Calculated properties

Task: estimate the r2SCAN result for rock-salt ThC (Fm-3m).
Answer: resistivity ρ at 300 K 53.0 uOhm cm
As measured, it has a resistivity of 25 μΩ cm (NaCl type, 298 K).

Task: estimate the r²SCAN with spin–orbit coupling result for BaGaGeH (P3m1) (remark: The undoped crystal's own electrons and holes change the coefficient by 10 μV/K or more up to 10¹⁸ per cm³ at 600 K and up to 10¹⁹ at 900 K, and the second set's often at heavier doping and lower temperature too. Those values, of which some even have their sign reversed, hang on the gap, and on giving electrons and holes the same relaxation time. r2SCAN usually makes a gap too narrow. HSE06 gives these bands a gap of 0.81 eV).
Answer: Seebeck coefficient at zero doping and T = 300 K -669 μV/K, Seebeck coefficient at zero doping and T = 600 K -365 μV/K and Seebeck coefficient at zero doping and T = 900 K -265 μV/K

Task: estimate the r2SCAN result for SrCa₂WN₄ (Pbca).
Answer: rms atomic displacement of strontium per Cartesian direction at 0 K 0.043 Å, rms atomic displacement of calcium per Cartesian direction at 0 K 0.047 Å, rms atomic displacement of tungsten per Cartesian direction at 0 K 0.028 Å and rms atomic displacement of nitrogen per Cartesian direction at 0 K 0.062 Å

Q: What does HSE06 with spin–orbit coupling give for β-LiAsSe₂?
A: The 600 K conductivity-to-relaxation-time ratio (undoped) is 9.9e-05 ×10¹⁸ per Ω m s and the 900 K conductivity-to-relaxation-time ratio (undoped) is 0.0095 ×10¹⁸ per Ω m s.